Simulation summary

a single Mg adatom on bare cubic TaN(100), distorted was studied in transition-state theory on rev-vdW-DF2 (remark: the same calculation in r2SCAN+rVV10 missed its lab check on barriers; a soft, vacancy-free slab, unlike the real crystal), where its hopping rate per path in the second easiest direction at 25 °C equals 1.1e+07 s⁻¹, its hopping rate per path in the second easiest direction at 100 °C equals 1.5e+08 s⁻¹, its hopping rate per path in the second easiest direction at 250 °C equals 2.7e+09 s⁻¹ and its hopping rate per path in the second easiest direction at 400 °C equals 1.4e+10 s⁻¹.
a single Si adatom on clean InP(110) was studied in transition-state theory on PBEsol with r²SCAN+rVV10's prefactor (remark: the same calculation in r2SCAN+rVV10 missed its lab check on barriers; the adatom is metastable, as it's lower once it enters or rearranges the surface), where its hopping rate per path in the second easiest direction at 25 °C equals 0.18 s⁻¹, its hopping rate per path in the second easiest direction at 100 °C equals 99 s⁻¹, its hopping rate per path in the second easiest direction at 250 °C equals 130000 s⁻¹ and its hopping rate per path in the second easiest direction at 400 °C equals 7.2e+06 s⁻¹.
a single Mg adatom on Si(100)-(2×1), with one OH and one H on each dimer, and every OH on the same side of the row was studied in transition-state theory on rev-vdW-DF2 (remark: the same calculation in r2SCAN+rVV10 missed its lab check on barriers; the adatom is only metastable, as it can react with the surface; the search for paths was incomplete; a saddle lies slightly off the traced path; the prefactor is assumed, and may be tenfold off), where its hopping rate per path in the second easiest direction at 25 °C equals 2000 s⁻¹, its hopping rate per path in the second easiest direction at 100 °C equals 210000 s⁻¹, its hopping rate per path in the second easiest direction at 250 °C equals 4.3e+07 s⁻¹ and its hopping rate per path in the second easiest direction at 400 °C equals 8.8e+08 s⁻¹.
Within transition-state theory on PBEsol with r²SCAN+rVV10's prefactor, an O adatom on Cu(110) (remark: the same calculation in r2SCAN+rVV10 missed its lab check on barriers) is found to have a hopping rate per path in the second easiest direction at 25 °C of 450000 s⁻¹, a hopping rate per path in the second easiest direction at 100 °C of 9.3e+06 s⁻¹, a hopping rate per path in the second easiest direction at 250 °C of 2.9e+08 s⁻¹ and a hopping rate per path in the second easiest direction at 400 °C of 1.9e+09 s⁻¹.
a Sn adatom on Ru(10-10) was studied in transition-state theory on RPBE with PBEsol's prefactor (remark: the same calculation in r2SCAN+rVV10 missed its lab check on barriers; the program warned about an electronic state; the slab's magnetism may be an artefact), where its hopping rate per path in the second easiest direction at 25 °C equals 7.8e-05 s⁻¹, its hopping rate per path in the second easiest direction at 100 °C equals 0.15 s⁻¹, its hopping rate per path in the second easiest direction at 250 °C equals 880 s⁻¹ and its hopping rate per path in the second easiest direction at 400 °C equals 110000 s⁻¹.
a Fe adatom on W(211) was studied in transition-state theory on PBEsol (remark: the same calculation in r2SCAN+rVV10 missed its lab check on barriers), where its hopping rate per path in the second easiest direction at 25 °C equals 5.7e-17 s⁻¹, its hopping rate per path in the second easiest direction at 100 °C equals 3.4e-11 s⁻¹, its hopping rate per path in the second easiest direction at 250 °C equals 0.00013 s⁻¹ and its hopping rate per path in the second easiest direction at 400 °C equals 0.59 s⁻¹.
a F adatom on Ir(110) was studied in transition-state theory on PBEsol (remark: the same calculation in r2SCAN+rVV10 missed its lab check on barriers; the saddle is unconfirmed), where its hopping rate per path in the second easiest direction at 25 °C equals 8.5e+07 s⁻¹, its hopping rate per path in the second easiest direction at 100 °C equals 6.4e+08 s⁻¹, its hopping rate per path in the second easiest direction at 250 °C equals 6.5e+09 s⁻¹ and its hopping rate per path in the second easiest direction at 400 °C equals 2.3e+10 s⁻¹.
a Cr adatom on Al(110) was studied in transition-state theory on RPBE with r²SCAN+rVV10's prefactor (remark: the same calculation in r2SCAN+rVV10 missed its lab check on barriers; the adatom is metastable, as it's lower once it enters or rearranges the surface), where its hopping rate per path in the second easiest direction at 25 °C equals 1.3e-07 s⁻¹, its hopping rate per path in the second easiest direction at 100 °C equals 0.0012 s⁻¹, its hopping rate per path in the second easiest direction at 250 °C equals 36 s⁻¹ and its hopping rate per path in the second easiest direction at 400 °C equals 11000 s⁻¹.
Within transition-state theory on PBEsol, N₁ on the siloxane-bridged α-quartz SiO2(0001) surface (remark: the same calculation in r2SCAN+rVV10 missed its lab check on barriers; the adatom is metastable, as it's lower once it enters or rearranges the surface; the prefactor is assumed, and may be tenfold off; only a scale, as the barrier is under 3 kT) is found to have a hopping rate per path in the second easiest direction at 25 °C of 5.1e+12 s⁻¹, a hopping rate per path in the second easiest direction at 100 °C of 6.7e+12 s⁻¹, a hopping rate per path in the second easiest direction at 250 °C of 9.8e+12 s⁻¹ and a hopping rate per path in the second easiest direction at 400 °C of 1.3e+13 s⁻¹.
an isolated Fe atom on pristine Pnma-NiSi(010) (b < a, c) was studied in transition-state theory on r²SCAN+rVV10 (remark: this method missed its lab check on barriers; probably depends on the cell's size; functionals disagree on its spin; the thin slab distorts; the surface is metastable, as it has a lower form), where its hopping rate per path in the second easiest direction at 25 °C equals 1.4e-16 s⁻¹, its hopping rate per path in the second easiest direction at 100 °C equals 8.2e-11 s⁻¹, its hopping rate per path in the second easiest direction at 250 °C equals 0.00031 s⁻¹ and its hopping rate per path in the second easiest direction at 400 °C equals 1.4 s⁻¹.
a Mn adatom on Rh(110) was studied in transition-state theory on PBEsol (remark: the same calculation in r2SCAN+rVV10 missed its lab check on barriers), where its hopping rate per path in the second easiest direction at 25 °C equals 2.1e-11 s⁻¹, its hopping rate per path in the second easiest direction at 100 °C equals 9.5e-07 s⁻¹, its hopping rate per path in the second easiest direction at 250 °C equals 0.19 s⁻¹ and its hopping rate per path in the second easiest direction at 400 °C equals 170 s⁻¹.
a single Ag adatom on clean GaAs(110) was studied in transition-state theory on r²SCAN+rVV10 (remark: this method missed its lab check on barriers), where its hopping rate per path in the second easiest direction at 25 °C equals 0.0018 s⁻¹, its hopping rate per path in the second easiest direction at 100 °C equals 1.8 s⁻¹, its hopping rate per path in the second easiest direction at 250 °C equals 4500 s⁻¹ and its hopping rate per path in the second easiest direction at 400 °C equals 340000 s⁻¹.